Simulation summary

formula; space group; theory; result
CuMnRuO6; C2/c; r²SCAN+U; "field gradient Vzz (Cu) -18.2 ×10²¹ V/m²; field gradient's asymmetry (Cu) 0.29; quadrupole coupling size (Cu) 96.8 MHz; highest NQR line (Cu) 49.1 MHz; field gradient Vzz (Mn) 0.47 ×10²¹ V/m²; field gradient's asymmetry (Mn) 0.91"
MgRu5Al6; #71; r2SCAN; "field gradient Vzz (Mg) 1.30 ×10²¹ V/m²; field gradient's asymmetry (Mg) 0.82; quadrupole coupling size (Mg) 6.24 MHz; highest NQR line (Mg) 1.70 MHz"